{"compound": "tetragonal P42/nmc Hf0.5Zr0.5O2 with La substituting 12.5% of the cation sites and charge-compensating vacancies on 3.12% of the O sites", "system": "epitaxially strained to the (111) plane of the polar phase at 0% biaxial strain, in its own lowest-energy orientation, single Hf14Zr14La4O62 SQS", "method": "PBEsol", "remark": "the same calculation in r2SCAN+rVV10 missed its lab check; the tetragonal cell is distorted, and is tetragonal only on average", "direction-averaged clamped-strain static permittivity": 34.4, "clamped static out-of-plane κ for a fourfold axis about 55° to the film normal": 29.5, "smallest principal component of the clamped static dielectric tensor": 28.2, "intermediate principal clamped static permittivity ε^S": 33.1, "ε_max^S (static, largest principal value)": 41.8}
{"compound": "tetragonal (P42/nmc) HfO2 doped with 12.5 cation% Si clustered on neighboring cation sites", "system": "fully relaxed Hf28Si4O64 supercell", "method": "LDA", "remark": "the same calculation in r2SCAN+rVV10 missed its lab check; the tetragonal cell is distorted, and is tetragonal only on average", "direction-averaged clamped-strain static permittivity": 31.3, "smallest principal component of the clamped static dielectric tensor": 19.6, "intermediate principal clamped static permittivity ε^S": 31.8, "ε_max^S (static, largest principal value)": 42.5}
{"compound": "polar orthorhombic (Pca21) HfO2 with Sc on 6.25% of the cation sites and compensating vacancies on 1.56% of the O sites", "system": "(001) film, in-plane biaxial strain -3%, a single quasi-random Hf30Sc2O63 configuration", "method": "PBEsol", "remark": "not checked against measurements", "direction-averaged clamped-strain static permittivity": 20.3, "out-of-plane static dielectric constant at fixed strain": 21.9, "mean high-frequency relative permittivity": 5.13, "static dielectric constant along the long a axis at fixed strain": 17.9, "static relative permittivity ε_r along the b axis at constant strain": 21.0, "static dielectric constant along the polar c axis at fixed strain": 21.9}
{"compound": "Hf0.5Zr0.5O2 in the polar orthorhombic phase (space group Pca2_1, No. 29) with uncompensated V_O on 3.12% of O sites", "system": "no applied stress, one SQS realization with cell contents Hf16Zr16O62", "method": "LDA", "remark": "not checked against measurements", "direction-averaged clamped-strain static permittivity": 22.8, "mean high-frequency relative permittivity": 5.83, "static dielectric constant along the long a axis at fixed strain": 20.5, "static relative permittivity ε_r along the b axis at constant strain": 24.9, "static dielectric constant along the polar c axis at fixed strain": 22.9}
{"compound": "polar orthorhombic (Pca21) ZrO2 with Pr on 6.25% of the cation sites and compensating vacancies on 1.56% of the O sites", "system": "stress-free, one quasi-random Zr30Pr2O63 cell", "method": "r²SCAN", "direction-averaged clamped-strain static permittivity": 26.8, "static dielectric constant along the long a axis at fixed strain": 22.4, "static relative permittivity ε_r along the b axis at constant strain": 28.2, "static dielectric constant along the polar c axis at fixed strain": 29.8}
{"compound": "rutile TiO2 with 2 Al for Ti and 1 O vacancy in 8 formula units", "system": "lowest arrangement found, (001) film at +2% biaxial strain, space group Cm, the ideal rutile cell's axes a ≤ b, single domain at 0 K and fixed strain", "method": "PBEsol", "remark": "the same calculation in r2SCAN+rVV10 missed its lab check; the cell is polar, so this may be a frozen ferroelectric's response; undoped rutile TiO2 comes out much too soft", "mean static dielectric constant ε_0": 48.4, "out-of-plane static dielectric constant": 87.1, "static k-value in the a direction": 29.0, "static dielectric constant along b": 29.0, "c-axis static κ": 87.2}
{"compound": "polar orthorhombic (Pca21) Hf0.5Zr0.5O2 with Ca on 3.12% of the cation sites and compensating vacancies on 1.56% of the O sites", "system": "(001) film, in-plane biaxial strain -1%, a single quasi-random Zr16Hf15CaO63 configuration", "method": "r2SCAN+rVV10", "remark": "not checked against measurements", "direction-averaged clamped-strain static permittivity": 22.2, "out-of-plane static dielectric constant at fixed strain": 24.4, "mean high-frequency relative permittivity": 4.84, "static dielectric constant along the long a axis at fixed strain": 19.3, "static relative permittivity ε_r along the b axis at constant strain": 23.0, "static dielectric constant along the polar c axis at fixed strain": 24.4}
{"compound": "t-phase Hf0.5Zr0.5O2 (space group P42/nmc) with 18.8 cation% Ti", "system": "no applied stress, one SQS realization with cell contents Hf13Zr13Ti6O64", "method": "PBEsol", "remark": "the same calculation in r2SCAN+rVV10 missed its lab check; the tetragonal cell is distorted, and is tetragonal only on average; the cell is held, and may deform if free", "direction-averaged clamped-strain static permittivity": 45.1, "smallest principal component of the clamped static dielectric tensor": 21.5, "intermediate principal clamped static permittivity ε^S": 37.0, "ε_max^S (static, largest principal value)": 76.7}